First-principles data

crystal  case  theory  remark  result
single gas-phase pair of neutral Kr and Sb atoms  lowest electronic state found, relative to the separate atoms  scalar-relativistic Hartree-Fock  not checked against measurements  interaction potential at an internuclear distance of 2.2 Å 4.786 eV; interaction potential at an internuclear distance of 2.4 Å 3.330 eV; interaction potential at an internuclear distance of 2.6 Å 2.208 eV; interaction potential at an internuclear distance of 2.8 Å 1.346 eV; interaction potential at an internuclear distance of 3 Å 0.817 eV; interaction potential at an internuclear distance of 3.25 Å 0.433 eV
single gas-phase pair of neutral Br and Ir atoms  lowest electronic state found, relative to the separate atoms  scalar-relativistic PBE0  not checked against measurements  interaction potential at an internuclear distance of 0.8 Å 562.3 eV; interaction potential at an internuclear distance of 0.9 Å 346.6 eV; interaction potential at an internuclear distance of 1 Å 215.8 eV
an isolated pair of neutral P and I atoms  lowest electronic state found, relative to the separate atoms  scalar-relativistic Hartree-Fock  not checked against measurements  interaction potential at an internuclear distance of 2 Å 0.853 eV; interaction potential at an internuclear distance of 2.2 Å -0.674 eV
single gas-phase pair of neutral Si and Sb atoms  lowest electronic state found, relative to the separate atoms  scalar-relativistic ωB97M-V  not checked against measurements  interaction potential at an internuclear distance of 1.3 Å 34.37 eV; interaction potential at an internuclear distance of 1.4 Å 22.53 eV; interaction potential at an internuclear distance of 1.5 Å 14.15 eV; interaction potential at an internuclear distance of 1.6 Å 8.230 eV; interaction potential at an internuclear distance of 1.8 Å 1.322 eV; interaction potential at an internuclear distance of 2 Å -1.598 eV
single gas-phase pair of neutral F and Hg atoms  lowest electronic state found, relative to the separate atoms  scalar-relativistic CCSD(T)  not checked against measurements  interaction potential at an internuclear distance of 0.6 Å 611.6 eV; interaction potential at an internuclear distance of 0.7 Å 355.2 eV; interaction potential at an internuclear distance of 0.8 Å 214.4 eV; interaction potential at an internuclear distance of 0.9 Å 132.3 eV; interaction potential at an internuclear distance of 1 Å 82.43 eV; interaction potential at an internuclear distance of 1.1 Å 51.09 eV
an isolated pair of neutral B and Ge atoms  lowest electronic state found, relative to the separate atoms  scalar-relativistic CCSD(T)  not checked against measurements  interaction potential at an internuclear distance of 0.1 Å 11157.8 eV; interaction potential at an internuclear distance of 0.125 Å 7735.0 eV; interaction potential at an internuclear distance of 0.15 Å 5590.6 eV; interaction potential at an internuclear distance of 0.2 Å 3171.3 eV; interaction potential at an internuclear distance of 0.25 Å 1966.1 eV; interaction potential at an internuclear distance of 0.3 Å 1313.4 eV
single gas-phase pair of neutral C and Na atoms  lowest electronic state found, relative to the separate atoms  scalar-relativistic LDA  not checked against measurements  interaction potential at an internuclear distance of 0.7 Å 64.25 eV; interaction potential at an internuclear distance of 0.8 Å 39.64 eV; interaction potential at an internuclear distance of 0.9 Å 25.62 eV; interaction potential at an internuclear distance of 1 Å 17.29 eV; interaction potential at an internuclear distance of 1.1 Å 11.96 eV; interaction potential at an internuclear distance of 1.2 Å 8.272 eV
single gas-phase pair of neutral He and Al atoms  lowest electronic state found, relative to the separate atoms  scalar-relativistic PBE0  not checked against measurements  interaction potential at an internuclear distance of 0.25 Å 429.8 eV; interaction potential at an internuclear distance of 0.3 Å 301.6 eV; interaction potential at an internuclear distance of 0.35 Å 224.4 eV; interaction potential at an internuclear distance of 0.4 Å 173.7 eV; interaction potential at an internuclear distance of 0.45 Å 136.5 eV; interaction potential at an internuclear distance of 0.5 Å 107.5 eV
single gas-phase pair of neutral Kr and Rb atoms  lowest electronic state found, relative to the separate atoms  scalar-relativistic r2SCAN  not checked against measurements  interaction potential at an internuclear distance of 0.7 Å 675.3 eV; interaction potential at an internuclear distance of 0.8 Å 424.0 eV; interaction potential at an internuclear distance of 0.9 Å 281.5 eV; interaction potential at an internuclear distance of 1 Å 192.3 eV; interaction potential at an internuclear distance of 1.1 Å 133.5 eV; interaction potential at an internuclear distance of 1.2 Å 94.49 eV
an isolated pair of neutral Ne and Se atoms  lowest electronic state found, relative to the separate atoms  scalar-relativistic Hartree-Fock  not checked against measurements  interaction potential at an internuclear distance of 0.45 Å 941.6 eV; interaction potential at an internuclear distance of 0.5 Å 698.2 eV; interaction potential at an internuclear distance of 0.6 Å 411.8 eV; interaction potential at an internuclear distance of 0.7 Å 247.0 eV; interaction potential at an internuclear distance of 0.8 Å 145.8 eV; interaction potential at an internuclear distance of 0.9 Å 86.75 eV
single gas-phase pair of neutral Li and Te atoms  lowest electronic state found, relative to the separate atoms  scalar-relativistic Hartree-Fock  not checked against measurements  interaction potential at an internuclear distance of 1.4 Å 8.937 eV; interaction potential at an internuclear distance of 1.5 Å 6.049 eV; interaction potential at an internuclear distance of 1.6 Å 3.920 eV; interaction potential at an internuclear distance of 1.8 Å 1.242 eV; interaction potential at an internuclear distance of 2 Å -0.448 eV
an isolated pair of neutral N and Sn atoms  lowest electronic state found, relative to the separate atoms  scalar-relativistic r2SCAN  not checked against measurements  interaction potential at an internuclear distance of 1 Å 57.79 eV; interaction potential at an internuclear distance of 1.1 Å 35.47 eV; interaction potential at an internuclear distance of 1.2 Å 20.67 eV; interaction potential at an internuclear distance of 1.3 Å 10.99 eV; interaction potential at an internuclear distance of 1.4 Å 4.845 eV; interaction potential at an internuclear distance of 1.5 Å 1.088 eV
single gas-phase pair of neutral Cu and Cd atoms  lowest electronic state found, relative to the separate atoms  scalar-relativistic PBE0  not checked against measurements  interaction potential at an internuclear distance of 2.2 Å -0.138 eV; interaction potential at an internuclear distance of 2.4 Å -0.499 eV
an isolated pair of neutral Na and Ir atoms  lowest electronic state found, relative to the separate atoms  scalar-relativistic LDA  not checked against measurements  interaction potential at an internuclear distance of 0.6 Å 677.8 eV; interaction potential at an internuclear distance of 0.7 Å 394.5 eV; interaction potential at an internuclear distance of 0.8 Å 240.7 eV
single gas-phase pair of neutral K and Ir atoms  lowest electronic state found, relative to the separate atoms  scalar-relativistic CCSD(T)  not checked against measurements  interaction potential at an internuclear distance of 0.4 Å 3882.9 eV; interaction potential at an internuclear distance of 0.45 Å 2732.8 eV; interaction potential at an internuclear distance of 0.5 Å 1970.8 eV; interaction potential at an internuclear distance of 0.6 Å 1096.4 eV; interaction potential at an internuclear distance of 0.7 Å 642.0 eV; interaction potential at an internuclear distance of 0.8 Å 379.5 eV
single gas-phase pair of neutral Kr and Cs atoms  lowest electronic state found, relative to the separate atoms  scalar-relativistic r2SCAN  not checked against measurements  interaction potential at an internuclear distance of 0.7 Å 987.9 eV; interaction potential at an internuclear distance of 0.8 Å 604.6 eV; interaction potential at an internuclear distance of 0.9 Å 388.7 eV; interaction potential at an internuclear distance of 1 Å 262.4 eV; interaction potential at an internuclear distance of 1.1 Å 183.2 eV; interaction potential at an internuclear distance of 1.2 Å 129.9 eV
single gas-phase pair of neutral Sc and Tl atoms  lowest electronic state found, relative to the separate atoms  scalar-relativistic LDA  not checked against measurements; lacks spin-orbit coupling, which matters here  interaction potential at an internuclear distance of 1 Å 178.1 eV; interaction potential at an internuclear distance of 1.1 Å 117.4 eV; interaction potential at an internuclear distance of 1.2 Å 78.64 eV; interaction potential at an internuclear distance of 1.3 Å 53.13 eV; interaction potential at an internuclear distance of 1.4 Å 35.94 eV; interaction potential at an internuclear distance of 1.5 Å 24.29 eV
single gas-phase pair of neutral O and Pt atoms  lowest electronic state found, relative to the separate atoms  scalar-relativistic ωB97M-V  not checked against measurements; lacks spin-orbit coupling, which matters here  interaction potential at an internuclear distance of 0.8 Å 159.0 eV; interaction potential at an internuclear distance of 0.9 Å 91.66 eV; interaction potential at an internuclear distance of 1 Å 52.35 eV; interaction potential at an internuclear distance of 1.1 Å 28.53 eV; interaction potential at an internuclear distance of 1.2 Å 13.98 eV; interaction potential at an internuclear distance of 1.3 Å 5.276 eV
single gas-phase pair of neutral F and Sn atoms  lowest electronic state found, relative to the separate atoms  scalar-relativistic CCSD(T)  not checked against measurements  interaction potential at an internuclear distance of 0.2 Å 8321.1 eV; interaction potential at an internuclear distance of 0.25 Å 5123.4 eV; interaction potential at an internuclear distance of 0.3 Å 3364.0 eV; interaction potential at an internuclear distance of 0.35 Å 2338.7 eV; interaction potential at an internuclear distance of 0.4 Å 1686.6 eV; interaction potential at an internuclear distance of 0.45 Å 1229.3 eV
single gas-phase pair of neutral Cl and Cr atoms  lowest electronic state found, relative to the separate atoms  scalar-relativistic PBE0  not checked against measurements  interaction potential at an internuclear distance of 0.2 Å 7849.8 eV; interaction potential at an internuclear distance of 0.25 Å 5004.1 eV; interaction potential at an internuclear distance of 0.3 Å 3281.1 eV; interaction potential at an internuclear distance of 0.35 Å 2237.7 eV; interaction potential at an internuclear distance of 0.4 Å 1574.5 eV; interaction potential at an internuclear distance of 0.45 Å 1136.2 eV
an isolated pair of neutral Ga and Zr atoms  lowest electronic state found, relative to the separate atoms  scalar-relativistic Hartree-Fock  not checked against measurements  interaction potential at an internuclear distance of 0.3 Å 7961.9 eV; interaction potential at an internuclear distance of 0.35 Å 5369.3 eV; interaction potential at an internuclear distance of 0.4 Å 3730.2 eV; interaction potential at an internuclear distance of 0.45 Å 2658.5 eV; interaction potential at an internuclear distance of 0.5 Å 1958.1 eV; interaction potential at an internuclear distance of 0.6 Å 1072.8 eV
single gas-phase pair of neutral He and Cl atoms  lowest electronic state found, relative to the separate atoms  scalar-relativistic Hartree-Fock  not checked against measurements  interaction potential at an internuclear distance of 2 Å 0.482 eV; interaction potential at an internuclear distance of 2.2 Å 0.234 eV; interaction potential at an internuclear distance of 2.4 Å 0.111 eV; interaction potential at an internuclear distance of 2.6 Å 0.052 eV
single gas-phase pair of neutral Al and Xe atoms  lowest electronic state found, relative to the separate atoms  scalar-relativistic CCSD(T)  not checked against measurements  interaction potential at an internuclear distance of 3.25 Å 0.056 eV; interaction potential at an internuclear distance of 3.5 Å -0.003 eV
single gas-phase pair of neutral C and Br atoms  lowest electronic state found, relative to the separate atoms  scalar-relativistic LDA  not checked against measurements  interaction potential at an internuclear distance of 0.9 Å 60.77 eV; interaction potential at an internuclear distance of 1 Å 34.88 eV; interaction potential at an internuclear distance of 1.1 Å 18.59 eV; interaction potential at an internuclear distance of 1.2 Å 8.562 eV; interaction potential at an internuclear distance of 1.3 Å 2.508 eV; interaction potential at an internuclear distance of 1.4 Å -1.058 eV
single gas-phase pair of neutral He and Sc atoms  lowest electronic state found, relative to the separate atoms  scalar-relativistic Hartree-Fock  not checked against measurements  interaction potential at an internuclear distance of 2 Å 0.791 eV; interaction potential at an internuclear distance of 2.2 Å 0.587 eV; interaction potential at an internuclear distance of 2.4 Å 0.444 eV; interaction potential at an internuclear distance of 2.6 Å 0.332 eV; interaction potential at an internuclear distance of 2.8 Å 0.243 eV; interaction potential at an internuclear distance of 3 Å 0.174 eV
single gas-phase pair of neutral C and In atoms  lowest electronic state found, relative to the separate atoms  scalar-relativistic MP2  not checked against measurements  interaction potential at an internuclear distance of 0.45 Å 844.4 eV; interaction potential at an internuclear distance of 0.5 Å 631.4 eV; interaction potential at an internuclear distance of 0.6 Å 354.7 eV; interaction potential at an internuclear distance of 0.7 Å 203.9 eV; interaction potential at an internuclear distance of 0.8 Å 121.8 eV; interaction potential at an internuclear distance of 0.9 Å 75.38 eV
single gas-phase pair of neutral Cl and Sb atoms  lowest electronic state found, relative to the separate atoms  scalar-relativistic PBE0  not checked against measurements  interaction potential at an internuclear distance of 0.25 Å 9071.2 eV; interaction potential at an internuclear distance of 0.3 Å 6058.7 eV; interaction potential at an internuclear distance of 0.35 Å 4120.4 eV; interaction potential at an internuclear distance of 0.4 Å 2892.1 eV; interaction potential at an internuclear distance of 0.45 Å 2099.8 eV; interaction potential at an internuclear distance of 0.5 Å 1569.1 eV
an isolated pair of neutral N and Co atoms  lowest electronic state found, relative to the separate atoms  scalar-relativistic ωB97M-V  not checked against measurements  interaction potential at an internuclear distance of 0.125 Å 9228.1 eV; interaction potential at an internuclear distance of 0.15 Å 6692.6 eV; interaction potential at an internuclear distance of 0.2 Å 3803.5 eV; interaction potential at an internuclear distance of 0.25 Å 2341.5 eV; interaction potential at an internuclear distance of 0.3 Å 1543.0 eV; interaction potential at an internuclear distance of 0.35 Å 1071.8 eV
single gas-phase pair of neutral Cl and Ag atoms  lowest electronic state found, relative to the separate atoms  scalar-relativistic ωB97M-V  not checked against measurements  interaction potential at an internuclear distance of 0.25 Å 8487.4 eV; interaction potential at an internuclear distance of 0.3 Å 5654.9 eV; interaction potential at an internuclear distance of 0.35 Å 3901.4 eV; interaction potential at an internuclear distance of 0.4 Å 2722.1 eV; interaction potential at an internuclear distance of 0.45 Å 1956.6 eV; interaction potential at an internuclear distance of 0.5 Å 1445.0 eV
single gas-phase pair of neutral Ga and Mo atoms  lowest electronic state found, relative to the separate atoms  scalar-relativistic CCSD(T)  not checked against measurements  interaction potential at an internuclear distance of 1.6 Å 10.20 eV; interaction potential at an internuclear distance of 1.8 Å 3.755 eV; interaction potential at an internuclear distance of 2 Å 0.952 eV; interaction potential at an internuclear distance of 2.2 Å -0.343 eV; interaction potential at an internuclear distance of 2.4 Å -0.954 eV
single gas-phase pair of neutral Ne and Ge atoms  lowest electronic state found, relative to the separate atoms  scalar-relativistic r2SCAN  not checked against measurements  interaction potential at an internuclear distance of 0.15 Å 10678.2 eV; interaction potential at an internuclear distance of 0.2 Å 6135.1 eV; interaction potential at an internuclear distance of 0.25 Å 3929.7 eV; interaction potential at an internuclear distance of 0.3 Å 2584.8 eV; interaction potential at an internuclear distance of 0.35 Å 1747.7 eV; interaction potential at an internuclear distance of 0.4 Å 1219.6 eV
single gas-phase pair of neutral V and Sr atoms  lowest electronic state found, relative to the separate atoms  scalar-relativistic Hartree-Fock  not checked against measurements  interaction potential at an internuclear distance of 0.25 Å 9185.8 eV; interaction potential at an internuclear distance of 0.3 Å 6064.4 eV; interaction potential at an internuclear distance of 0.35 Å 4152.0 eV; interaction potential at an internuclear distance of 0.4 Å 2844.2 eV; interaction potential at an internuclear distance of 0.45 Å 2022.0 eV; interaction potential at an internuclear distance of 0.5 Å 1489.1 eV